r2SCAN on r2SCAN+rVV10 geometries gives an N atom (bonded to 2 C and Si, and to Ti of the surface) of intact adsorbed SiMe3(NMe2) on clean TiN(100) (coverage 0.86 × 10¹⁴ cm⁻²) a Bader atomic charge q(N) in the electronic ground state of -1.47 e.
RPBE predicts that diffusion of the Si self-interstitial along the coherent interface of C54 TiSi2(001) with O-terminated α-quartz SiO2(0001) (1:1 commensurate surface cells, twist angle 0.1°, in-plane strains of -2.9% and -3.4% in SiO2, axes chosen so that a < b < c) (remark: the same calculation in r2SCAN missed its lab check; an idealized interface; metastable, as the host can rebuild around the defect) has an energy change on moving the defect from bulk TiSi2 to the boundary (negative if energetically favourable) of -1.41 eV.
r²SCAN gives MgO (magnesium oxide) (Fm-3m) (tensile axis ∥ [100], all other σ_ij = 0) a small-strain Young's modulus of 274 GPa.
PBE0-D3(BJ)//ωB97X-D3(BJ) gives the gas-phase dissociation Hdmamp → dmamp + H (parent molecule: 1-dimethylamino-2-methyl-2-propanol, dmamp: 1-dimethylamino-2-methyl-2-propoxyl radical) (remark: not checked against measurements) a bond dissociation energy at 0 K of 4.21 eV.
HSE predicts that a Si dangling bond (backed by three Si, a model of the Pb1 centre) near the interface of structural model 4 of the Si(001)/SiO2 interface (0.8 Å from interface 2 into Si, Fermi energy at the Si VBM, chemical potential from H2 molecules) (remark: one site in one model; not checked against measurements) has a defect formation energy with the hydrogen-passivated site as the starting structure, charge +1 of 1.14 eV, a defect formation energy with the hydrogen-passivated site as the starting structure, charge 0 of 1.08 eV and a defect formation energy with the hydrogen-passivated site as the starting structure, charge -1 of 2.10 eV.
r²SCAN predicts that one hydrogen atom introduced into the amorphous W2N structure (in one cell, at the highest saddle of the easiest endless path, with nearby atoms W 1.77, W 1.90, W 1.91, W 2.24 Å away, without zero-point energy) (remark: not checked against measurements; for H in metallic glasses such barriers are mostly above the measured ones; a learned potential made the glass) has an activation energy for permeation per atom relative to H2 gas of 0.71 eV and a diffusion activation energy E_D of 1.02 eV.
B2GP-PLYP-D3(BJ)//ωB97X-D3(BJ) predicts that gaseous SbOCl2 (name: dichlorooxoantimony) (remark: not checked against measurements) has a VIE of 10.64 eV, an IP_ad (cation rearranges during geometry optimization) of 9.28 eV, a vertical electron affinity of 3.74 eV, an adiabatic electron affinity of 4.21 eV and a vertical detachment energy (VDE) of the anion of 4.61 eV.
ωB97M-V/C-PCM//B3LYP-D4 gives cleavage by H3PO4 in water of the Si–N bond of a corner SiF-NH unit in the silicon nitride cage cluster Si4(NH)6 with its remaining corners capped by H (associative pathway, 3 additional explicit waters, etchant concentration 1 mol/L) (remark: this method missed its lab check; in ωB97M-V/SMD it lies below a neighboring minimum, so is no barrier from that side) a free energy of the second transition state (Si–N bond breaking) relative to the isolated reactants at 25 °C of -13.0 kJ/mol.
RPBE//rev-vdW-DF2 gives RuBr3 (ruthenium(III) bromide) (P63/mcm) (remark: not checked against measurements; has imaginary modes; open d shells are described poorly without a U) a G_f at 200 °C vs. solid Ru and Br2 gas at 1 bar (harmonic) of 0.042 eV per atom, a G_f at 300 °C vs. solid Ru and Br2 gas at 1 bar (harmonic) of 0.102 eV per atom and a G_f at 400 °C vs. solid Ru and Br2 gas at 1 bar (harmonic) of 0.161 eV per atom.
r2SCAN+rVV10 predicts that the reaction Ge2H6(g) + Cl* → GeH3* + GeH3Cl(g) (exchange with a surface group; the two bonds swap partners) at a surface Ge atom next to Ge on Cl-covered Si(001)-2×1 (lateral cell area of 2.36 nm²) (remark: not checked against measurements; includes a rearrangement after desorption) has an energy of desorption of the gaseous product of -0.08 eV.
r2SCAN + one-dimensional multiphonon theory with HSE06 coupling gives the sodium–platinum complex (Na_{i}–Pt_{Si}) in silicon-I (total magnetic moment 1 μB for q = 0 and 0 μB for q = -1) (remark: the spin is unsure; from an extrapolated curve; other routes probably dominate; such values missed their lab check badly, and real capture can be far faster) a σ_p (direct multiphonon, 300 K, q = -1) of 6.7e-22 cm².
r2SCAN+rVV10 predicts that the reaction OH* + BuSH → SBu* + H2O (BuSH = butanethiol) on amorphous InGaZnO4 surface bearing 6.9 OH groups per nm² (slab cell with a surface area of 1.16 nm²) (remark: not checked against measurements; one patch of a glass that a learned potential made; the slab has a lower form) has a ΔE_rxn (separated reactants → adsorbed products) of -0.78 eV, an overall reaction energy, separated reactants to separated products of -0.42 eV and an energy required to desorb the gaseous product of 0.36 eV.